Computed values

the aqueous equilibrium [Ce(H2O)8]³⁺ + C2O4²⁻ ⇌ [Ce(C2O4)(H2O)6]⁺ + 2 H2O, ligand, in any protonation state: oxalate
functional: PBE0-D3(BJ)/SMD//B3LYP-D4 with 12 explicit outer waters
remark: the same calculation in ωB97M-V/SMD missed its lab check; the method's mean absolute error on like measurements is 2.2 log units
log10 of the association constant at 25 °C: 7.8

the aqueous equilibrium [Al(H2O)6]³⁺ + HO2⁻ ⇌ [Al(HO2)(H2O)5]²⁺ + H2O, ligand, in any protonation state: peroxide
functional: DLPNO-CCSD(T)/CBS//B3LYP-D4 plus ωB97M-V/SMD solvation with no outer waters
remark: the same calculation in ωB97M-V/SMD missed its lab check; the method's mean absolute error on like measurements is 9.5 log units
log10 of the association constant at 25 °C: 19.2

aqueous-phase ligand substitution step [Ni(NH₃)₄(H₂O)₂]²⁺ + NH₃ ⇄ [Ni(NH₃)₅(H₂O)]²⁺ + H₂O
functional: PBE0-D3(BJ)/SMD//B3LYP-D4 with no outer waters
remark: the same calculation in ωB97M-V/SMD missed its lab check; the method's mean absolute error on like measurements is 8.8 log units
log10 of the association constant at 25 °C: 3.7

reaction between neutral NH₂OH and the [Cu(NH₂OH)(H₂O)₃]⁺ cation in water that yields [Cu(NH₂OH)₂]⁺ and releases 3 H₂O, ligand, in any protonation state: hydroxylamine
functional: PBE0-D3(BJ)/SMD//B3LYP-D4 with 12 explicit outer waters
remark: the same calculation in ωB97M-V/SMD missed its lab check; the method's mean absolute error on like measurements is 2.2 log units
log10 of the association constant at 25 °C: 3.6

the aqueous equilibrium [Ga(C2O4)(H2O)4]⁺ + C2O4²⁻ ⇌ [Ga(C2O4)2(H2O)2]⁻ + 2 H2O, ligand, in any protonation state: oxalate
functional: r²SCAN-D4/SMD//B3LYP-D4 with no outer waters
remark: the same calculation in ωB97M-V/SMD missed its lab check; the method's mean absolute error on like measurements is 8.8 log units
log10 of the association constant at 25 °C: 20.2

aqueous equilibrium [Cu(H2O)6]²⁺ + C2H4O7P2⁴⁻ ⇌ [Cu(C2H5O7P2)(OH)(H2O)2]²⁻ + 3 H2O, ligand, in any protonation state: 1-hydroxyethane-1,1-diphosphonate
functional: PBE0-D3(BJ)/SMD//B3LYP-D4 with 12 explicit outer waters
remark: the same calculation in ωB97M-V/SMD missed its lab check; the method's mean absolute error on like measurements is 2.2 log units
log10 of the association constant at 25 °C: 17.3

aqueous equilibrium [Cu(H2O)4]⁺ + C10H12N2O8⁴⁻ ⇌ [Cu(C10H12N2O8)(H2O)]³⁻ + 3 H2O, ligand, in any protonation state: ethylenediaminetetraacetate
functional: r²SCAN-D4/SMD//B3LYP-D4 with no outer waters
remark: the same calculation in ωB97M-V/SMD missed its lab check; the method's mean absolute error on like measurements is 8.8 log units
log10 of the association constant at 25 °C: 25.5

formation of [Zn(C₂H₄NO₂)(H₂O)₄]⁺ from [Zn(H₂O)₆]²⁺ and C₂H₄NO₂⁻ with release of 2 H₂O in aqueous solution, ligand, in any protonation state: acetohydroxamate
functional: ωB97M-V/C-PCM//B3LYP-D4 with no outer waters
remark: the same calculation in ωB97M-V/SMD missed its lab check
log10 of the association constant at 25 °C: 21.7

ligand exchange reaction [Ru(H₂O)₆]³⁺ + C₃H₃N₂⁻ → [Ru(C₃H₄N₂)(OH)(H₂O)₄]²⁺ + H₂O in water, ligand, in any protonation state: pyrazole
functional: r²SCAN-D4/SMD//B3LYP-D4 with 12 explicit outer waters
remark: the same calculation in ωB97M-V/SMD missed its lab check; the method's mean absolute error on like measurements is 1.9 log units
log10 of the association constant at 25 °C: 18.6

the aqueous equilibrium [Ca(H2O)9]²⁺ + C2O4²⁻ ⇌ [Ca(C2O4)(H2O)6] + 3 H2O, ligand, in any protonation state: oxalate
functional: ωB97M-V/C-PCM//B3LYP-D4 with no outer waters
remark: the same calculation in ωB97M-V/SMD missed its lab check
log10 of the association constant at 25 °C: 14.3

ligand exchange reaction [Mn(H₂O)₆]³⁺ + HO₂⁻ → [Mn(HO₂)(H₂O)₅]²⁺ + H₂O in water, ligand, in any protonation state: peroxide
functional: ωB97M-V/SMD//B3LYP-D4 with no outer waters
remark: this method missed its lab check; the method's mean absolute error on like measurements is 8.1 log units; spin-contaminated
log10 of the association constant at 25 °C: 32.9
standard free energy of reaction (ΔG°_r, 25 °C): -187.7 kJ/mol

the aqueous equilibrium [Sc(H2O)7]³⁺ + C5H7O2⁻ ⇌ [Sc(C5H7O2)(H2O)5]²⁺ + 2 H2O, ligand, in any protonation state: acetylacetonate
functional: r²SCAN-D4/SMD//B3LYP-D4 with 12 explicit outer waters
remark: the same calculation in ωB97M-V/SMD missed its lab check; the method's mean absolute error on like measurements is 1.9 log units
log10 of the association constant at 25 °C: 10.7

aqueous-phase ligand substitution step [Zn(H₂O)₆]²⁺ + CH₄N₂O ⇄ [Zn(CH₄N₂O)(H₂O)₅]²⁺ + H₂O, ligand, in any protonation state: urea
functional: ωB97M-V/SMD//B3LYP-D4 with no outer waters
remark: this method missed its lab check; the method's mean absolute error on like measurements is 8.1 log units
log10 of the association constant at 25 °C: 0.4
standard free energy of reaction (ΔG°_r, 25 °C): -2.5 kJ/mol

the aqueous equilibrium [Pb(NH3)3(H2O)2]²⁺ + NH3 ⇌ [Pb(NH3)4(H2O)]²⁺ + H2O
functional: PBE0-D3(BJ)/SMD//B3LYP-D4 with no outer waters
remark: the same calculation in ωB97M-V/SMD missed its lab check; the method's mean absolute error on like measurements is 8.8 log units
log10 of the association constant at 25 °C: 1.0

ligand exchange reaction [Cr(H₂O)₆]³⁺ + NO₃⁻ → [Cr(NO₃)(H₂O)₅]²⁺ + H₂O in water, ligand, in any protonation state: nitrate
functional: ωB97M-V/SMD//B3LYP-D4 with 12 explicit outer waters
remark: this method missed its lab check; the method's mean absolute error on like measurements is 1.8 log units
log10 of the association constant at 25 °C: -3.1
standard free energy of reaction (ΔG°_r, 25 °C): 17.7 kJ/mol

complexation reaction [Sn(H₂O)₅]²⁺ + Cl⁻ → [SnCl(H₂O)₃]⁺ + 2 H₂O in water
functional: LC-ωPBE-D3(BJ)/SMD//B3LYP-D4 with no outer waters
remark: the same calculation in ωB97M-V/SMD missed its lab check; the method's mean absolute error on like measurements is 8.8 log units
log10 of the association constant at 25 °C: 14.4

displacement of one H₂O from [Pd(H₂O)₄]²⁺(aq) by C₂H₃O₂⁻(aq) to form [Pd(C₂H₃O₂)(H₂O)₃]⁺(aq), ligand, in any protonation state: acetate
functional: LC-ωPBE-D3(BJ)/SMD//B3LYP-D4 with no outer waters
remark: the same calculation in ωB97M-V/SMD missed its lab check; the method's mean absolute error on like measurements is 8.8 log units
log10 of the association constant at 25 °C: 14.8

[ZrCl(H₂O)₇]³⁺(aq) + Cl⁻(aq) ⇌ [ZrCl₂(H₂O)₆]²⁺(aq) + H₂O
functional: LC-ωPBE-D3(BJ)/SMD//B3LYP-D4 with no outer waters
remark: the same calculation in ωB97M-V/SMD missed its lab check; the method's mean absolute error on like measurements is 8.8 log units
log10 of the association constant at 25 °C: 9.4

displacement of one H₂O from aqueous [In(H₂O)₆]³⁺ by C₇H₄O₃²⁻ to form [In(C₇H₅O₃)(OH)(H₂O)₄]⁺, ligand, in any protonation state: salicylate
functional: PBE0-D3(BJ)/SMD//B3LYP-D4 with no outer waters
remark: the same calculation in ωB97M-V/SMD missed its lab check; the method's mean absolute error on like measurements is 8.8 log units
log10 of the association constant at 25 °C: 30.9

the aqueous equilibrium [PbCl3]⁻ + Cl⁻ + H2O ⇌ [PbCl4(H2O)]²⁻
functional: ωB97M-V/SMD//B3LYP-D4 with no outer waters
remark: this method missed its lab check; the method's mean absolute error on like measurements is 8.1 log units
log10 of the association constant at 25 °C: -4.5
standard free energy of reaction (ΔG°_r, 25 °C): 25.6 kJ/mol

complex formation in water (C₃H₆NO₃⁻ + [Al(H₂O)₆]³⁺ ⇌ [Al(C₃H₆NO₃)(H₂O)₄]²⁺ + 2 H₂O), ligand, in any protonation state: L-serinate
functional: r²SCAN-D4/SMD//B3LYP-D4 with no outer waters
remark: the same calculation in ωB97M-V/SMD missed its lab check; the method's mean absolute error on like measurements is 8.8 log units
log10 of the association constant at 25 °C: 19.2

displacement of one H₂O from [Cu(H₂O)₆]²⁺(aq) by H₃SiO₄⁻(aq) to form [Cu(H₃SiO₄)(H₂O)₅]⁺(aq), ligand, in any protonation state: silicate
functional: ωB97M-V/SMD//B3LYP-D4 with 12 explicit outer waters
remark: this method missed its lab check; the method's mean absolute error on like measurements is 1.8 log units
log10 of the association constant at 25 °C: 6.3
standard free energy of reaction (ΔG°_r, 25 °C): -36.2 kJ/mol

the aqueous equilibrium [Al(H2O)6]³⁺ + C7H4O3²⁻ ⇌ [Al(C7H4O3)(H2O)4]⁺ + 2 H2O, ligand, in any protonation state: salicylate
functional: ωB97M-V/SMD//B3LYP-D4 with 12 explicit outer waters
remark: this method missed its lab check; the method's mean absolute error on like measurements is 1.8 log units
log10 of the association constant at 25 °C: 16.2
standard free energy of reaction (ΔG°_r, 25 °C): -92.8 kJ/mol

ligand exchange reaction [In(H₂O)₆]³⁺ + C₃H₃N₂⁻ → [In(C₃H₄N₂)(OH)(H₂O)₄]²⁺ + H₂O in water, ligand, in any protonation state: imidazole
functional: ωB97M-V/C-PCM//B3LYP-D4 with no outer waters
remark: the same calculation in ωB97M-V/SMD missed its lab check
log10 of the association constant at 25 °C: 34.9

ligand-exchange equilibrium [Zn(H₂O)₆]²⁺ + C₂H₆O₂ ⇌ [Zn(C₂H₆O₂)(H₂O)₄]²⁺ + 2 H₂O in water, ligand, in any protonation state: ethylene glycol
functional: r²SCAN-D4/SMD//B3LYP-D4 with 12 explicit outer waters
remark: the same calculation in ωB97M-V/SMD missed its lab check; the method's mean absolute error on like measurements is 1.9 log units
log10 of the association constant at 25 °C: 1.6

ligand-exchange equilibrium [Sr(H₂O)₉]²⁺ + NH₂OH ⇌ [Sr(NH₂OH)(H₂O)₇]²⁺ + 2 H₂O in water, ligand, in any protonation state: hydroxylamine
functional: LC-ωPBE-D3(BJ)/SMD//B3LYP-D4 with no outer waters
remark: the same calculation in ωB97M-V/SMD missed its lab check; the method's mean absolute error on like measurements is 8.8 log units
log10 of the association constant at 25 °C: 0.8

ligand exchange reaction [Ir(H₂O)₆]³⁺ + NO₃⁻ → [Ir(NO₃)(H₂O)₅]²⁺ + H₂O in water, ligand, in any protonation state: nitrate
functional: PBE0-D3(BJ)/SMD//B3LYP-D4 with 12 explicit outer waters
remark: the same calculation in ωB97M-V/SMD missed its lab check; the method's mean absolute error on like measurements is 2.2 log units
log10 of the association constant at 25 °C: 0.1

the aqueous equilibrium [Ru(H2O)6]²⁺ + NO3⁻ ⇌ [Ru(NO3)(H2O)5]⁺ + H2O, ligand, in any protonation state: nitrate
functional: DLPNO-CCSD(T)/CBS//B3LYP-D4 plus ωB97M-V/SMD solvation with no outer waters
remark: the same calculation in ωB97M-V/SMD missed its lab check; the method's mean absolute error on like measurements is 9.5 log units
log10 of the association constant at 25 °C: 5.5

formation of [Ru(C₂H₄NO₂)₂(H₂O)₂]⁺ from [Ru(C₂H₄NO₂)(H₂O)₄]²⁺ and C₂H₄NO₂⁻ with release of 2 H₂O in aqueous solution, ligand, in any protonation state: glycinate
functional: PBE0-D3(BJ)/SMD//B3LYP-D4 with 12 explicit outer waters
remark: the same calculation in ωB97M-V/SMD missed its lab check; the method's mean absolute error on like measurements is 2.2 log units
log10 of the association constant at 25 °C: 16.2

formation of [Cu(HS)(H₂O)₄]⁺ from [Cu(H₂O)₆]²⁺ and HS⁻ with release of 2 H₂O in aqueous solution, ligand, in any protonation state: sulfide
functional: LC-ωPBE-D3(BJ)/SMD//B3LYP-D4 with no outer waters
remark: the same calculation in ωB97M-V/SMD missed its lab check; the method's mean absolute error on like measurements is 8.8 log units
log10 of the association constant at 25 °C: 19.7

displacement of one H₂O from [Pt(H₂O)₄]²⁺(aq) by C₃H₃N₂⁻(aq) to form [Pt(C₃H₄N₂)(OH)(H₂O)₂]⁺(aq), ligand, in any protonation state: imidazole
functional: LC-ωPBE-D3(BJ)/SMD//B3LYP-D4 with no outer waters
remark: the same calculation in ωB97M-V/SMD missed its lab check; the method's mean absolute error on like measurements is 8.8 log units
log10 of the association constant at 25 °C: 36.4

reaction [Fe(H₂O)₆]³⁺ + CH₄N₂O ⇌ [Fe(CH₄N₂O)(H₂O)₅]³⁺ + H₂O in aqueous solution, ligand, in any protonation state: urea
functional: r²SCAN-D4/SMD//B3LYP-D4 with 12 explicit outer waters
remark: the same calculation in ωB97M-V/SMD missed its lab check; the method's mean absolute error on like measurements is 1.9 log units
log10 of the association constant at 25 °C: 3.4